First-principles data

Q: What does DFT (r2SCAN) give for a (001)-oriented surface of Cu₃GaIr₄Os₂Ta₂S₁₆ (No. 121)?
A: The surface energy per unit area is 0.61 J m-2.

Q: What does r2SCAN+rVV10 give for the (210) surface of SnSe2 (Pa-3)?
A: The surface energy per unit area is 0.20 J m-2.

Q: What does r2SCAN+U give for a (111)-oriented surface of Lu₃CuO₆ (No. 73)?
A: The surface energy per unit area is 1.15 J m-2.

Q: What does DFT (r2SCAN) give for a (101)-oriented surface of V₁₂Cu₃Ga₄AlN₄ (No. 1)?
A: The surface energy per unit area is 2.44 J m-2.